formula  symmetry  system  method  density of electronic states g(E) within roughly 0.4 eV on either side of the Fermi level [states/eV per atom]
Ti₂SiGe  Pmmm  -  r²SCAN+rVV10  0.564
HgIn  R3̄m  silicon substituting for indium, doped with 6.25% silicon and biaxially strained by +2.4% in the (0001) plane  DFT (r2SCAN)  0.409